According to rVV10, PtPdSe4 (C2/m, #12) has a calculated energy band gap of 0.00 eV.